First-principles data

## orthorhombic HfZr$_{2}$SiO$_{8}$ (C222, no. 21)
SevenNet-0 (machine-learned potential) results
volume: 13.1 Å³ per atom

## trigonal Al$_{3}$P$_{2}$As (P3m1, no. 156), (0001) biaxial strain, ε$_{∥}$ = +2.4%, ε$_{⊥}$ = 0
PBE0@PBE results
calculated band gap: 2.82 eV

## tetragonal Pb$_{3}$SnS$_{4}$ (P4/mmm, no. 123), ε$_{biax}$ = +2.4% in the (110) plane
optB88-vdW results
energy relative to the unstrained cell: 12.36 meV/atom
mean in-plane stress, positive in tension: 3.040 GPa

## rhombohedral Mg$_{2}$TiGeO$_{6}$ (R3, no. 146)
MACE-MPA-0 (machine-learned potential) results
remark: without LO-TO splitting
highest zone-center phonon: 684 cm⁻¹

## monoclinic ordered Cd$_{0.75}$Zn$_{0.25}$Se (Cm, no. 8)
LDA results
hole mass (harmonic mean over directions): 0.149 m_e
shear modulus (Hill average): 17.20 GPa
Young's modulus (Hill average): 47.28 GPa
Poisson's ratio (Hill average): 0.374
longitudinal speed of sound in a polycrystal: 3.868 km/s

## rhombohedral ordered K$_{0.5}$Li$_{0.5}$TaO$_{3}$ (R3, no. 146), ε$_{biax}$ = -1.2% in the (0001) plane
PBE results
energy relative to the unstrained cell: 2.112 meV/atom
mean in-plane stress, positive in tension: -1.866 GPa

## monoclinic FeCo$_{2}$Ni (P2/m, no. 10)
PBEsol results
formation energy: 0.00 eV per atom

## B20 RuGe (P213), +1.5% biaxial strain in the (001) plane
PBEsol results
volume: 14.3 Å³ per atom

## tetragonal Tl$_{2}$CdGeTe$_{4}$ (I$\bar{4}$2m, no. 121)
PBE results
remark: without LO-TO splitting
highest zone-center phonon: 206 cm⁻¹

## Mg3O2Te (P-3m1)
SevenNet-0 (machine-learned potential) results
remark: doubtful: it relaxed to a cell whose proportions differ from the given one's by over 8%
elastic constant C44: 24.46 GPa
Poisson's ratio (Hill average): 0.385
longitudinal speed of sound in a polycrystal: 5.267 km/s
transverse speed of sound in a polycrystal: 2.274 km/s
elastic Debye temperature: 311.6 K

## MoS2, sheet, +1% uniaxial strain along a shortest lattice vector
LDA results
calculated smallest direct gap: 1.835 eV

## monoclinic CsCuCoF$_{5}$ (C2/c, no. 15)
PBE+U results
formation energy: -2.37 eV per atom

## hexagonal Ni$_{2}$Ge (dinickel germanide) (P6$_{3}$/mmc, no. 194), fixed Ni$_{2}$In cell
PBE results
mean distance to the nearest neighbour: 2.540 Å
mean distance from the Ge site to its 11 nearest neighbours: 2.697 Å

## monoclinic NaMgBO$_{3}$ (C2/c, no. 15)
LDA results
remark: doubtful: it includes the strain energy of another functional's geometry
formation energy: -2.68 eV per atom

## CaSO4 (F-43m), -1% uniaxial strain along [111]
RPBE results
electron effective mass: 0.71 electron masses

## NaCl-type lutetium bismuthide
r2SCAN results
remark: without LO-TO splitting
highest zone-center phonon: 118 cm⁻¹

## Fe2PtPdNi8 (Pm), -4.5% uniaxial strain along [001], other dimensions held
PBE results
mean distance to the nearest neighbour: 2.395 Å
shortest distance from Pt to its first shell of neighbours: 2.486 Å
longest distance from Pt to its first shell of neighbours: 2.657 Å

## rhombohedral Nb$_{2}$CSi (R$\bar{3}$m, no. 166)
SevenNet-0 (machine-learned potential) results
bulk modulus: 197 GPa

## orthorhombic CoAuCu$_{2}$Zn$_{4}$ (Pmmm, no. 47)
SevenNet-l3i5 (machine-learned potential) results
lowest optical phonon at the zone centre (negative if imaginary): 76.13 cm⁻¹

## trigonal ordered Ga$_{0.5}$Al$_{0.5}$As$_{0.5}$Sb$_{0.5}$ (P3m1, no. 156), -0.5% [1$\bar{1}$00] uniaxial strain
r2SCAN results
energy relative to the unstrained cell: 0.203 meV/atom
uniaxial stress, positive in tension: -0.499 GPa

## KScTi2O6 (Pmm2)
PBEsol results
remark: doubtful
electron effective mass: 1.37 electron masses

## TaNbN2 (P2/m), at 3 GPa
LAK results
density of states within about 0.4 eV of the Fermi level: 0.368 states/eV per atom

## CdSnO3 (R32)
r2SCAN+D3(BJ) results
electron effective mass: 0.19 electron masses

## rhombohedral TiTaC$_{2}$ (R$\bar{3}$m, no. 166), +1.6% [1$\bar{1}$00] uniaxial strain
SevenNet-0 (machine-learned potential) results
energy relative to the unstrained cell: 2.553 meV/atom
uniaxial stress, positive in tension: 4.724 GPa